First-principles data

| compound | system | theory | remark | result |
|---|---|---|---|---|
| (101) face of α-cristobalite (SiO2) bearing 4.9 single silanols (≡Si–OH) per square nanometre | reaction O-SiMe2(OMe)* + H2O → O-SiMe2(OH)* + MeOH (co-reactant's ligand exchange; following O-H* + SiMe2(OMe)2 → O-SiMe2(OMe)* + MeOH; the grafted Si is bonded to one O of the surface), periodic cell with a 1.63 nm² cross section | rev-vdW-DF2//r2SCAN+rVV10 | r2SCAN+rVV10 missed its lab check on barriers; a higher saddle may lie on the way | activation energy from the adsorbed state 1.25 eV; transition-state energy relative to the separated reactants 0.51 eV; backward activation energy from the adsorbed product complex 1.31 eV |
| Si(100)-(2×1):Cl with one Cl on each dimer atom | etch step Cl(g) → Cl (on its neighbour Si), with none of the surface's bonds parted (the first reaction of Cl• near the Si-Si back bond of (*O)(*Si)(*SiCl)SiCl; O inserted in one of its back bonds), lateral cell area of 1.18 nm² | HSE06-D3(BJ)//r2SCAN+rVV10 | this method missed its lab check on barriers; another bond may react more easily; its electronic state is in doubt; semilocal DFT tends to lower or remove radicals' barriers; the etchant has already bound at the start; the path was followed in a higher electronic state; the saddle may be that of another motion | reaction barrier with respect to the path's starting point 0.44 eV |
| (0001) surface of β-Si3N4 terminated by OH (6.0 nm⁻²) and NH (6.0 nm⁻²) | etch step (*N)Si(OH)3 + H2O(g) + H2O(g) → *NH + H2O(g) + Si(OH)4(g) (H2O breaking the last Si-N back bond, with a second H2O as the proton's relay; once the site has reacted with 2 H2O), periodic slab with a lateral area of 1.50 nm² | HSE06-D3(BJ)//r2SCAN+rVV10 | r2SCAN+rVV10 missed its lab check on barriers; a higher saddle may lie on the way; the reference surface relaxed to a lower form; the surface is metastable, as it has a lower form | activation energy from the adsorbed state 2.06 eV; transition-state energy relative to the separated reactants 0.94 eV; backward barrier from the surface-bound products 2.40 eV |
| Ge(111), with one Br on each top Ge atom | etch step Br2(g) → Br (on a further Br) + Br (on the site's neighbour Br and a further Br), with none of the surface's bonds parted (the first reaction of Br2 near the Ge-Ge back bond of (*Ge)3GeBr), 1.25 nm² cell | rev-vdW-DF2//r2SCAN+rVV10 | r2SCAN+rVV10 missed its lab check on barriers; a lower path may exist; another bond may react more easily | activation energy from the adsorbed state 1.74 eV; transition-state energy relative to the separated reactants 1.49 eV; reverse barrier 0.36 eV; effective barrier (largest energy rise from an earlier to a later state along the pathway) 1.74 eV |
| pristine Ni(111) surface | reaction NH3 → NH2* + H* (dissociative adsorption), 0.83 nm² slab cell | rev-vdW-DF2//r2SCAN+rVV10 | r2SCAN+rVV10 missed its lab check on barriers | activation energy from the adsorbed state 1.27 eV; transition-state energy relative to the separated reactants 0.31 eV; reverse barrier 1.17 eV |